Computed values

When Sr2AgAuBi2(11-20) [P-6m2] (slab thickness = 4.9 Å) is calculated with PBE, the conduction band minimum below the vacuum level is 3.24 eV.
We ran HSE06@PBE on ordered SnS0.5Se0.5 [Pmn21] and found that its computed band gap Eg is 0.94 eV.
Experiment gives GaSe (phase not stated) an electron affinity of 3.35 eV. When an isolated sheet of γ-GaSe (2 monolayers) is calculated with HSE06@PBE, the conduction band minimum below the vacuum level is 3.54 eV.
When CaCd2C3N6 [C2/m] is calculated with PBEsol, the volume is 13.5 Å3/atom.
We ran PBE on CuBiTeSe(010) [Pmc21] (slab thickness = 8.7 Å) and found that its average distance from each atom to its closest neighbor is 2.535 Å, its separation of the film's two opposite outermost atomic planes is 7.474 Å and its separation of the closest pair of atoms is 2.393 Å.
We ran optB88-vdW on P substituting for Se (site 2 of 7) in W4SSe7 [Pm] (1 in 14) and found that its computed largest spacing between adjacent energy levels near the Fermi level is 0.528 eV and its computed occupied-unoccupied gap is 0.000 eV.
We ran r2SCAN+D4 on a sheet of Bi5SbTe3Se6 and found that its mixing enthalpy ΔH_mix with respect to Bi5SbTe9 and Bi5SbSe9 in the same 2D structure is 22.73 meV per atom.
We ran PBE on rutile VO2(100) (slab thickness = 9.1 Å) and found that its electronic density of states near the Fermi level (within about 0.2 eV) is 0.650 states/eV per atom.
When YAl2 [I41/amd] is calculated with LAK (remark: doubtful), the electronic density of states near the Fermi level (within about 0.4 eV) is 0.444 states/eV per atom.
We ran rev-vdW-DF2 on an isolated sheet of Ge2C3 [R3m] (thickness 1 layer) and found that its average distance from each atom to its closest neighbor is 1.807 Å, its thickness between the outermost atoms is 12.14 Å and its a-axis lattice constant is 2.907 Å.
When the S(I) defect in K3ClI2 [P-3m1] (sublattice concentration 1/8) is calculated with PBEsol, the total magnetic moment per cell is 1 μ_B and the maximum local spin moment is 0.743 μ_B.
We ran PBE+D3(BJ) on a sheet of WSTe [R3m] (1 layer) (remark: doubtful) and found that its E_vac − E_VBM is 4.34 eV.
When an isolated sheet of NbWS4 [Pmmn] (2 monolayers) is calculated with PBE+D3(BJ), the electronic density of states near the Fermi level (within about 0.2 eV) is 0.456 states/eV per atom.
We ran PBE+D3(BJ) on Te2S [C2] and found that its orientationally averaged effective hole mass (harmonic average) is 0.176 m_0, its shear modulus (VRH average) is 20.72 GPa, its Young's modulus E in the Hill approximation is 51.32 GPa, its highest zone-center phonon frequency of the computed cell is 211.2 cm^-1 and its Poisson's ratio from the Hill-averaged bulk and shear moduli is 0.239.
We ran revPBE on the P(Ga)[0] defect in ordered Ga0.5Al0.5P [Pmn21] (biaxially strained by +1.5% in the (001) plane, supercell of 32 atoms, pure-element chemical potentials) (remark: doubtful: it includes the strain energy of another functional's geometry) and found that its formation enthalpy is 2.67 eV.
We ran WC on Ga3P2As(11-20) [P3m1] (slab thickness = 3.9 Å) and found that its surface formation energy is 0.63 J m⁻².